Y6PtI10 (P-1) by r2SCAN+rVV10 → mean Bader basin volume V_Bader of Y 16.8 Å³, mean Bader basin volume V_Bader of Pt 41.7 Å³, mean Bader basin volume V_Bader of I 48.1 Å³
BaTi2TeO8 (C2/m) by r²SCAN → mean Bader basin volume V_Bader of Ba 26.3 Å³, mean Bader basin volume V_Bader of Ti 8.6 Å³, mean Bader basin volume V_Bader of Te 8.2 Å³, mean Bader basin volume V_Bader of O 17.1 Å³
AlMn5 (C2/m) by r²SCAN → mean Bader basin volume V_Bader of Mn 14.6 Å³, mean Bader basin volume V_Bader of Al 13.3 Å³
NpO4Rb2Sr (P2/m) by r2SCAN+U → mean Bader basin volume V_Bader of Rb 24.7 Å³, mean Bader basin volume V_Bader of Sr 17.1 Å³, mean Bader basin volume V_Bader of Np 17.4 Å³, mean Bader basin volume V_Bader of O 16.5 Å³
Al5IrLaRh (Imm2) by r²SCAN → mean Bader basin volume V_Bader of La 22.7 Å³, mean Bader basin volume V_Bader of Rh 34.9 Å³, mean Bader basin volume V_Bader of Ir 38.2 Å³, mean Bader basin volume V_Bader of Al 10.3 Å³
Ni2CuZn9 (P-1) by r²SCAN → mean Bader basin volume V_Bader of Ni 12.7 Å³, mean Bader basin volume V_Bader of Cu 13.0 Å³, mean Bader basin volume V_Bader of Zn 12.9 Å³
C20H17N3 (P21) by r2SCAN+rVV10 → mean Bader basin volume V_Bader of C 9.6 Å³, mean Bader basin volume V_Bader of H 6.2 Å³, mean Bader basin volume V_Bader of N 17.8 Å³
AuInRh2 (P4/mmm) by r²SCAN → mean Bader basin volume V_Bader of Rh 16.1 Å³, mean Bader basin volume V_Bader of Au 17.6 Å³, mean Bader basin volume V_Bader of In 14.2 Å³
AgInPdY (F-43m) by r²SCAN → mean Bader basin volume V_Bader of Y 14.8 Å³, mean Bader basin volume V_Bader of Pd 23.1 Å³, mean Bader basin volume V_Bader of Ag 21.6 Å³, mean Bader basin volume V_Bader of In 21.0 Å³
AlMg14Sb (P-6m2) by r²SCAN → mean Bader basin volume V_Bader of Mg 12.6 Å³, mean Bader basin volume V_Bader of Al 54.2 Å³, mean Bader basin volume V_Bader of Sb 50.7 Å³
NiP2 (Pnnm) by r²SCAN → mean Bader basin volume V_Bader of Ni 10.4 Å³, mean Bader basin volume V_Bader of P 15.4 Å³
K2PtAs2Se6 (P-3) by r2SCAN+rVV10 → mean Bader basin volume V_Bader of K 21.5 Å³, mean Bader basin volume V_Bader of Pt 17.6 Å³, mean Bader basin volume V_Bader of As 20.8 Å³, mean Bader basin volume V_Bader of Se 31.8 Å³
La8Rh3Ir (Cm) by r²SCAN → mean Bader basin volume V_Bader of La 32.7 Å³, mean Bader basin volume V_Bader of Rh 29.2 Å³, mean Bader basin volume V_Bader of Ir 31.7 Å³
AlBiO4 (Cmmm) by r²SCAN → mean Bader basin volume V_Bader of Bi 12.0 Å³, mean Bader basin volume V_Bader of Al 3.4 Å³, mean Bader basin volume V_Bader of O 12.9 Å³
La4S2SeSn (P2/m) by r2SCAN+rVV10 → mean Bader basin volume V_Bader of La 23.6 Å³, mean Bader basin volume V_Bader of Sn 40.9 Å³, mean Bader basin volume V_Bader of Se 33.6 Å³, mean Bader basin volume V_Bader of S 29.5 Å³
Au4Ba2GaIn2 (I4/mmm) by r²SCAN → mean Bader basin volume V_Bader of Ba 25.9 Å³, mean Bader basin volume V_Bader of Au 29.3 Å³, mean Bader basin volume V_Bader of In 24.5 Å³, mean Bader basin volume V_Bader of Ga 16.5 Å³